Computed values

HfSiO4 (space group I41/amd), La on Hf's site next to Si on Hf's site, charge -1, atom: O with 1 Si at 1.60 Å and 1 Hf at 2.11 Å, 2.7 Å from the defect by PBEsol ΔSCF on r2SCAN geometries (remark: such values missed their lab check) -> core-level O 1s binding-energy shift (relative to the perfect crystal) -1.33 eV
HfO2/SiO2 on (001) Si0.75Ge0.25 coherently strained to silicon, O atom (bonded to 2 Si at 1.61 to 1.63 Å with an angle of 159°; 2.3 Å from the defect's centre; 0.1 Å into the Si0.75Ge0.25 from the Si0.75Ge0.25/SiO2 interface at the channel's lower face) at a Si dangling bond (backed by two Ge and one O) with added S (charge 0; spin moment 1 μB; 0.8 Å into the amorphous SiO2 from the Si0.75Ge0.25/SiO2 interface at the channel's lower face) in a stack by HSE06 ΔSCF (remark: atoms' shifts narrowly missed their lab check; one small model of the interface; the alloy is an ordered stand-in; the mean of any spin-split line) -> core-level O 1s binding-energy shift (relative to the same atom without the defect) -0.57 eV
monoclinic ZrO2 (space group P2_1/c), chlorine substitutional on oxygen paired with a strontium substitutional on zirconium, charge +3, on the O site with 3 Zr at 2.05 to 2.16 Å, atom: O with 1 Cl at 1.71 Å, 2 Zr at 2.17 to 2.39 Å and 1 Sr at 2.36 Å, 1.7 Å from the defect by PBEsol ΔSCF on r2SCAN geometries (remark: such values missed their lab check; less sure, as charge may have moved towards the hole) -> core-level O 1s binding-energy shift (relative to the same site in the perfect crystal) 2.22 eV, core-level O 1s binding-energy shift (relative to the mean over O's sites in the perfect crystal) 2.00 eV
amorphous Ga-Zn oxide (Ga:Zn = 1:5), O atom (neighbours Ga at 1.84 Å (which has 4 O), Zn at 2.03 Å (4 O), Zn at 2.09 Å (4 O), Zn at 2.17 Å (3 O); 2.99 Å from the defect) at an O vacancy holding one H (charge +1; as H on metal; the missing O was bonded to 1 Ga and 2 Zn; nearest metals Zn at 1.7 Å, Zn at 1.8 Å, Ga at 2.9 Å, Zn at 3.0 Å and Zn at 3.5 Å) by LAK ΔSCF on r2SCAN geometries (remark: not checked against measurements; a learned potential made the glass; without the cell's charged background, about 0.2 eV higher per unit of positive charge) -> core-level O 1s binding-energy shift (relative to its element's mean in the defect-free film) 0.02 eV
amorphous indium zinc oxide with an atomic In:Zn ratio of 2:1, O atom (of a hydroxyl; neighbours In at 2.07 Å (which has 5 O), In at 2.15 Å (6 O); H at 0.989 Å; 0.99 Å from the defect) at interstitial H (charge +1; as a hydroxyl; nearest metals Zn at 2.4 Å, In at 2.6 Å, In at 2.7 Å, In at 2.7 Å and Zn at 3.0 Å) by r2SCAN ΔSCF (remark: a learned potential made the glass; includes a lasting rearrangement of the glass; without the cell's charged background, about 0.2 eV higher per unit of positive charge) -> core-level O 1s binding-energy shift (relative to its element's mean in the defect-free film) 1.33 eV
amorphous InGaZnO4 with an amorphous SiO2 overlayer (model #2), O atom (bonded to 2 Ga at 1.91 Å and 1 Sn at 2.02 Å; bonded to the added Sn; 4.0 Å into the amorphous InGaZnO4 from the interface) at Sn on Ga's site with added F (charge 0; 5.0 Å into the amorphous InGaZnO4 from the interface) in a stack by PBEsol ΔSCF on HSE06 geometries (remark: atoms' shifts narrowly missed their lab check; one small model of the interface) -> core-level O 1s binding-energy shift (relative to the mean line inside the amorphous InGaZnO4 without the defect) 0.52 eV, initial-state part of the O 1s shift (relative to the mean line inside the amorphous InGaZnO4 without the defect) 0.35 eV, final-state (screening) part of the O 1s shift (relative to the mean line inside the amorphous InGaZnO4 without the defect) 0.17 eV
amorphous ZrO2/amorphous SiO2 heterostructure, O atom (bonded to 3 Zr at 2.00 to 2.24 Å; 3.5 Å from the defect's centre; 4.4 Å into the amorphous ZrO2 from the interface) at interstitial H (charge -1; 3.1 Å into the amorphous ZrO2 from the interface) in a stack by HSE06 ΔSCF (remark: atoms' shifts narrowly missed their lab check; one small model of the interface) -> core-level O 1s binding-energy shift (relative to the mean line inside the amorphous ZrO2 without the defect) -0.61 eV
o-Hf0.5Zr0.5O2(100) on a-SiO2, O atom (bonded to 1 Si at 1.64 Å, 1 Hf at 2.15 Å and 1 Zr at 2.21 Å; 3.0 Å from the defect's centre; 0.1 Å into the orthorhombic Hf0.5Zr0.5O2 from the interface) at an O vacancy with added F (charge +1; 0.7 Å into the orthorhombic Hf0.5Zr0.5O2 from the interface) in a stack by PBEsol ΔSCF on HSE06 geometries (remark: atoms' shifts narrowly missed their lab check; one small model of the interface; the alloy is an ordered stand-in) -> core-level O 1s binding-energy shift (relative to the mean line inside the orthorhombic Hf0.5Zr0.5O2 without the defect) 0.79 eV, initial-state part of the O 1s shift (relative to the mean line inside the orthorhombic Hf0.5Zr0.5O2 without the defect) 0.15 eV, final-state (screening) part of the O 1s shift (relative to the mean line inside the orthorhombic Hf0.5Zr0.5O2 without the defect) 0.64 eV
cubic Sc2O3, zirconium substitutional on scandium paired with an oxygen vacancy, charge -1, on the Sc site with 6 O at 2.08 to 2.16 Å, atom: O with 3 Sc at 2.07 to 2.16 Å and 1 Zr at 2.28 Å, 2.3 Å from the defect by r2SCAN ΔSCF (remark: such values missed their lab check) -> core-level O 1s binding-energy shift (relative to the perfect crystal) -0.33 eV, initial-state part of the O 1s shift (relative to the perfect crystal) -0.16 eV, final-state (screening) part of the O 1s shift (relative to the perfect crystal) -0.17 eV
amorphous HfO2/amorphous InGa3Zn2O8 heterostructure, O atom (bonded to 2 Ga at 1.96 to 1.99 Å, 1 In at 2.07 Å and 1 Zn at 2.15 Å; 4.0 Å from the defect's centre; 2.6 Å into the amorphous InGa3Zn2O8 from the interface) at an O vacancy with 2 N in place of 2 O beside it (charge 0; 0.2 Å into the amorphous InGa3Zn2O8 from the interface) in a stack by PBEsol ΔSCF on HSE06 geometries (remark: atoms' shifts narrowly missed their lab check; one small model of the interface; includes a wider rearrangement of the stack; atoms move off their sites) -> core-level O 1s binding-energy shift (relative to the same atom without the defect) 0.71 eV, initial-state part of the O 1s shift (relative to the same atom without the defect) 0.90 eV, final-state (screening) part of the O 1s shift (relative to the same atom without the defect) -0.19 eV
amorphous indium gallium oxide with an atomic In:Ga ratio of 1:1, O atom (of a hydroxyl; neighbours Ga at 1.88 Å (which has 4 O), In at 2.12 Å (6 O); H at 0.994 Å; 0.99 Å from the defect) at interstitial H (charge +1; as a hydroxyl; nearest metals Ga at 2.5 Å, In at 2.7 Å, In at 2.7 Å, Ga at 2.8 Å and In at 3.1 Å) by r2SCAN ΔSCF (remark: a learned potential made the glass; without the cell's charged background, about 0.2 eV higher per unit of positive charge) -> core-level O 1s binding-energy shift (relative to its element's mean in the defect-free film) 0.92 eV
amorphous phase of In-Ga-Zn-O with 1:3:2 cation stoichiometry, random atom, no defects by r2SCAN ΔSCF (remark: not checked against measurements; a learned potential made the glass) -> core-level O 1s binding-energy shift (relative to its element's mean in the defect-free film, mean over the 4 sites where it's bonded to 1 Ga and 2 Zn) -0.29 eV, core-level O 1s binding-energy shift (relative to its element's mean in the defect-free film, mean over the 3 sites where it's bonded to 1 Ga and 3 Zn) -0.22 eV, core-level O 1s binding-energy shift (relative to its element's mean in the defect-free film, mean over the 4 sites where it's bonded to 2 In and 1 Ga) -0.51 eV, core-level O 1s binding-energy shift (relative to its element's mean in the defect-free film, mean over the 7 sites where it's bonded to 1 In and 2 Ga) 0.12 eV, core-level O 1s binding-energy shift (relative to its element's mean in the defect-free film, mean over the 5 sites where it's bonded to 1 In, 1 Ga and 1 Zn) -0.38 eV, core-level O 1s binding-energy shift (relative to its element's mean in the defect-free film, mean over the 3 sites where it's bonded to 1 In and 3 Zn) -0.39 eV